DFT results

Formula	Space group	System	Functional	Result
B20 AuBe	-	neutral Be on the Au site (Be_Au), Be-rich environment, 32 atoms per supercell	PBEsol	formation energy 0.30 eV
PdPtSTe	R3m	-	rev-vdW-DF2	density of states within about 0.4 eV of the Fermi level 0.555 states/eV per atom